Computed values

binary-encounter-Bethe (BEB) theory on G0W0 levels//ωB97X-D3(BJ) predicts that gaseous La(iPr-fmd) (name: (N,N'-diisopropylformamidinato)lanthanum) (remark: not checked against measurements; a ground state's spin is unsure) has a peak electron-impact TICS of 33.2 Å² and an electron kinetic energy at the ionisation cross-section peak (E_peak) of 64 eV.
binary-encounter-Bethe (BEB) theory on G0W0 levels//ωB97X-D3(BJ) predicts that gaseous TeH(OSiMe3) (name: hydrido(trimethylsiloxo)tellurium) (remark: this method missed its lab check) has a peak electron-impact TICS of 20.3 Å².